{"formula": "H₂N–Si–CH₂–Si(O)(O)–H surface dimer under −1% strain", "xc": "VASP (PBE, half hole)", "ΔEB(N 1s) [eV]": 0.00, "ΔBE(Si 2p, right atom) [eV]": 3.00}
{"formula": "H–Si(NH)–CH₂–Si–OCH₃ dimer system subjected to +1.5% applied strain", "xc": "VASP (PBE, initial state)", "ΔEB(N 1s) [eV]": -0.38, "ΔBE(Si 2p, right atom) [eV]": 0.54}